{"compound": "the reaction cyclo[CH(SiCl2)CHCHCHCH]* → (Cp)* + SiCl2* on Co/Si-terminated CoSi2(110)", "method": "rev-vdW-DF2", "remark": "the saddle has no imaginary mode on a rigid slab", "Si–C distance in the transition state, breaking bond [Å]": 2.51, "Bader charge on the adsorbate in the transition state (net) [e]": -2.30, "ΔZPE‡ (forward) [eV]": -0.03}
{"compound": "the reaction cyclo[CH(SiCl2)CHCHCHCH]* → (Cp)* + SiCl2* on Ni-terminated δ-Ni2Si(100) (axes b < a < c)", "method": "rev-vdW-DF2", "Si–C distance in the transition state, breaking bond [Å]": 3.20, "ν‡ (magnitude of the imaginary frequency, fixed slab) [cm⁻¹]": 65, "Bader charge on the adsorbate in the transition state (net) [e]": -0.19, "ΔZPE‡ (forward) [eV]": -0.05}
{"compound": "decomposition of adsorbed Si(CH3)2 to adsorbed SiCH3 and adsorbed CH3 on the Cu(111) surface", "method": "rev-vdW-DF2", "Si–C distance in the transition state, breaking bond [Å]": 2.76, "ν‡ (magnitude of the imaginary frequency, fixed slab) [cm⁻¹]": 118, "Bader charge on the adsorbate in the transition state (net) [e]": 0.21, "ΔZPE‡ (forward) [eV]": -0.02}